DFT results

compound, case, method, remark, "common logarithm of the unimolecular rate coefficient in the high-pressure limit (s⁻¹), 200 °C", "common logarithm of the unimolecular rate coefficient in the high-pressure limit (s⁻¹), 300 °C", "common logarithm of the unimolecular rate coefficient in the high-pressure limit (s⁻¹), 400 °C"
gas-phase reaction Ge(OEt)4 → Ge(OH)(OEt)3 + C2H4, -, transition-state theory on ωB97M(2)//PBE0-D3(BJ), not checked against measurements, -14.5, -9.5, -5.9
gas-phase reaction SnCl3(StBu) → SnCl3(SH) + Me2C=CH2, -, transition-state theory on PBE0-D3(BJ), not checked against measurements, -4.7, -1.4, 0.9
the gas-phase reaction InH2(OEt) → InH3 + MeCHO, -, transition-state theory on r²SCAN-D4//PBE0-D3(BJ), not checked against measurements; the saddle lies below the separated products, 2.4, 4.2, 5.6
gas-phase reaction GeH3(NEt2) → GeH4 + EtN=CHMe, -, transition-state theory on ωB97M-V//PBE0-D3(BJ), not checked against measurements, -21.0, -15.0, -10.7
the gas-phase reaction GeMe3(OtBu) → GeMe3(OH) + Me2C=CH2, -, transition-state theory on ωB97M-V//PBE0-D3(BJ), not checked against measurements, -13.5, -8.7, -5.3
gas-phase reaction TaCl4(OEt) → TaCl4(OH) + C2H4, -, transition-state theory on ωB97M-V//PBE0-D3(BJ), not checked against measurements, -8.4, -4.5, -1.7
gas-phase reaction ZnCl(NEtMe) → ZnHCl + MeN=CHMe, -, transition-state theory on ωB97M(2)//PBE0-D3(BJ), not checked against measurements, -6.5, -3.0, -0.5
gas-phase reaction MoHCl3(PMe3)2 → MoCl2(PMe3)2 + HCl, -, transition-state theory on PBE0-D3(BJ), not checked against measurements; the products need a change of spin, -6.5, -3.0, -0.5
gas-phase reaction Ta(vinyl)F4 → TaHF4 + C2H2, -, transition-state theory on PBE0-D3(BJ), not checked against measurements; the saddle lies below the separated products, -10.2, -6.1, -3.2
gas-phase reaction Ba(OiPr)2 → Ba(OH)(OiPr) + propene, -, transition-state theory on PBE0-D3(BJ), not checked against measurements, -14.4, -9.5, -6.1
gas-phase reaction InH2Br → InH + HBr, -, transition-state theory on r²SCAN-D4//PBE0-D3(BJ), not checked against measurements, -3.9, -0.8, 1.3
gas-phase reaction Ti(NMe2)(OMe)3 → TiH(OMe)3 + MeN=CH2, -, transition-state theory on ωB97M-V//PBE0-D3(BJ), not checked against measurements, -8.2, -4.5, -1.9
gas-phase reaction AlH2(NEtMe) → AlH2(NHMe) + C2H4, -, transition-state theory on ωB97M-V//PBE0-D3(BJ), not checked against measurements, -21.3, -15.2, -10.9
gas-phase reaction Ti(OMe)4 → TiH(OMe)3 + HCHO, -, transition-state theory on ωB97M-V//PBE0-D3(BJ), not checked against measurements; the saddle lies below the separated products, -12.1, -7.5, -4.3
the gas-phase reaction Cu(OiPr) → CuH + Me2CO, -, transition-state theory on CCSD(T)//PBE0-D3(BJ), not checked against measurements, 2.8, 4.7, 6.0
gas-phase reaction SbH2(NHtBu) → SbH + tBuNH2, -, transition-state theory on ωB97M-V//PBE0-D3(BJ), not checked against measurements; the products need a change of spin, -6.9, -3.3, -0.9
gas-phase reaction SiH3(NEtMe) → SiH3(NHMe) + C2H4, -, transition-state theory on CCSD(T)//PBE0-D3(BJ), not checked against measurements, -18.9, -13.2, -9.3
gas-phase reaction PtHMe(cod) → Pt(cod) + CH4, "cod: 1,5-cyclooctadiene", transition-state theory on PBE0-D3(BJ), not checked against measurements; the saddle lies below the separated products, -0.8, 2.3, 4.5
the gas-phase reaction Hf(NMe2)3(NEt2) → Hf(NHEt)(NMe2)3 + C2H4, -, transition-state theory on PBE0-D3(BJ), not checked against measurements, -16.6, -11.4, -7.7
gas-phase reaction ZnH(NEt2) → Zn + HNEt2, -, transition-state theory on CCSD(T)//PBE0-D3(BJ), not checked against measurements, -13.5, -8.8, -5.4
gas-phase reaction AlH2(SiH3) → AlH + SiH4, -, transition-state theory on r²SCAN-D4//PBE0-D3(BJ), not checked against measurements, -6.3, -3.0, -0.8
gas-phase reaction TeEt2 → TeHEt + C2H4, -, transition-state theory on CCSD(T)//PBE0-D3(BJ), not checked against measurements, -12.2, -7.6, -4.4
gas-phase reaction Al(NiPr2)3 → AlH(NiPr2)2 + iPrN=CMe2, -, transition-state theory on PBE0-D3(BJ), not checked against measurements, -2.4, 0.2, 2.1
gas-phase reaction La(OMe)3 → LaH(OMe)2 + HCHO, -, transition-state theory on ωB97M-V//PBE0-D3(BJ), not checked against measurements; the saddle lies below the separated products; a lower saddle may have been missed, -11.3, -6.1, -2.4
the gas-phase reaction BMe2(OMe) → BHMe2 + HCHO, -, transition-state theory on PBE0-D3(BJ), not checked against measurements, -14.6, -9.8, -6.3
gas-phase reaction Sr(OiPr)2 → Sr(OH)(OiPr) + propene, -, transition-state theory on r²SCAN-D4//PBE0-D3(BJ), not checked against measurements, -14.5, -9.6, -6.2
the gas-phase reaction HfCl3(NMe2) → HfHCl3 + MeN=CH2, -, transition-state theory on ωB97M(2)//PBE0-D3(BJ), not checked against measurements; the saddle lies below the separated products, -8.2, -4.4, -1.8
the gas-phase reaction Te(OiPr)2 → TeH(OiPr) + Me2CO, -, transition-state theory on ωB97M(2)//PBE0-D3(BJ), not checked against measurements, -7.0, -3.4, -0.8
gas-phase reaction BiH2(hmds) → BiH + SiMe3(NHSiMe3), hmds: bis(trimethylsilyl)amido, transition-state theory on ωB97M-V//PBE0-D3(BJ), not checked against measurements; the products need a change of spin, -3.0, -0.2, 1.8
the gas-phase reaction MoEt5 → MoHEt4 + C2H4, -, transition-state theory on ωB97M(2)//PBE0-D3(BJ), not checked against measurements, 2.3, 4.2, 5.6
the gas-phase reaction Mo(O)HF2 → MoOF + HF, -, transition-state theory on ωB97M-V, not checked against measurements; the saddle lies below the separated products; the products need a change of spin, -11.2, -6.8, -3.8
gas-phase reaction Hf(NHEt)(NMe2)3 → HfH(NMe2)3 + HN=CHMe, -, transition-state theory on r²SCAN-D4//PBE0-D3(BJ), not checked against measurements; the saddle lies below the separated products, -5.2, -2.0, 0.2